LAK on r2SCAN geometries gives an O atom (bonded to 3 Ga; 3.38 Å from the defect) at interstitial H (charge -1; as a hydroxyl; nearest metals Ga at 2.3 Å, Ga at 2.5 Å, Ga at 2.6 Å, Ga at 2.7 Å and Ga at 2.7 Å) in amorphous indium gallium oxide with an atomic In:Ga ratio of 1:5 (remark: such values missed their lab check; a learned potential made the glass; metals trap two of the electrons, and in HSE06 such forms are almost never as stable as charge +1; includes a lasting rearrangement of the glass) a ¹⁷O QCC (C_Q) of 5.69 MHz.
RPBE ΔSCF on r2SCAN+rVV10 geometries gives a surface Co atom (bonded to 9 Co, and to C and Co of the adsorbate; level with the adsorbate-free surface's top heavy atom; one of 3 alike) beside the adsorbed product of the step CCTBA → CO* + C11H10Co2O5* (CCTBA dissociates at its Co-C bond) on bare Co(0001) (coverage 1.19 per nm²) (remark: its lab check passed, but had no case like this; the product may have lower forms; about the mean of a spin-split line) a Co 2p3/2 chemical shift referenced to the substrate's own Co 2p3/2 line of -0.01 eV.
HSE06 hybrid DFT gives a W atom occupying a Hf lattice site adjacent to an O vacancy (W_Hf–V_O) in HfZrO4 (hafnium zirconium oxide) in #7 (polar orthorhombic phase, Hf and Zr in alternate (001) planes, charge -1, spin 1/2, on the O site with 1 Hf and 2 Zr at a mean 2.11 Å, about C1 symmetry, nucleus: Zr with 6 O at 2.02 to 2.27 Å, 3.1 Å from the atom with the most spin) (remark: hardly checked against measurements for such a metal; this charge is never the stable one; the ground state is unsure; the isotropic part is numerically unsure by about 3 MHz; the isotropic part lacks core polarization) a smallest-magnitude principal value of the ⁹¹Zr hyperfine tensor of 0.40 MHz, a zirconium-91 principal hyperfine coupling (intermediate in magnitude) of 4.21 MHz and a ⁹¹Zr hyperfine interaction tensor eigenvalue of greatest magnitude of 7.26 MHz.
rev-vdW-DF2 gives the reaction Si3H8* → SiH3SiH2SiH2* + H* on Si-terminated NbSi2(10-12) precovered with 7.8 CH3 per nm² (1.53 nm² cell) (remark: this method missed its lab check on clean surfaces' barriers; the surface itself rearranges; may include a further rebuilding of the surface; getting through the layer probably has a higher barrier; it binds differently on the clean surface; the top lies below the separated reactants or products) a coverage-induced shift of the transition-state energy from its clean-surface value, both relative to the gas phase of 1.07 eV.
DFT (PBEsol) gives a perovskite cell of 8 BaZrO3 units with 1 of its zirconium atoms replaced by germanium (SG C2/m, relaxed to stress = 0, a_pc ≤ b_pc ≤ c_pc, 1 domain, 0 K, const. strain) (remark: the same calculation in r2SCAN+rVV10 missed its lab check; its symmetry isn't settled) a Tr(ε_static)/3 of 54.6, a static relative permittivity along the a axis of 53.7, a static permittivity ε_b of 55.0 and a total (ionic + electronic) dielectric constant in the c direction of 55.0.
PBEsol on r2SCAN+rVV10 geometries predicts that a free-standing θ-Al2O3(010) slab (C2/m) with 10 cation layers (Miller indices referred to a 11.8 × 2.9 × 5.6 Å cell, 6 H2O adsorbed per 64 Å² surface cell on each side) (remark: the same calculation in r2SCAN+rVV10 missed its lab check) has a surface energy σ (mean of both faces, relative to the crystal and free H2O at 0 K) of -0.4 J/m² and a ΔE per adsorbed H2O with respect to the clean film (negative when adsorption is favored) of -1.451 eV.
PBEsol + non-self-consistent spin-orbit coupling on rescaled r2SCAN geometries predicts that a free-standing 0.48 nm thick (10-10) film of Re in P63/mmc (4 atomic layers, both faces Re-terminated and cut 0.80 Å above the next layer, 300 K, current along [1-210]) (remark: not checked against measurements) has a ballistic electrical conductance per unit transverse length of 7.29 G₀/nm, a G_ballistic/A of 1.19 ×10¹⁵ S/m², a specific ballistic conductance (G/A) divided by its bulk value of 1.22 and a conductivity ratio σ/σ_bulk assuming equal, constant relaxation times of 1.09.
ωB97M-V/SMD//B3LYP-D4 with 12 explicit outer waters predicts that [Sn(H3SiO4)(H2O)3]⁺(aq) + H3SiO4⁻(aq) ⇌ [Sn(H3SiO4)2(H2O)2](aq) + H2O (ligand, in any protonation state: silicate) (remark: this method missed its lab check; the method's mean absolute error on like measurements is 2.5 log units) has a common logarithm of the equilibrium binding constant at 25 °C of 5.4 and a standard-state reaction Gibbs free energy (25 °C) of -30.6 kJ/mol.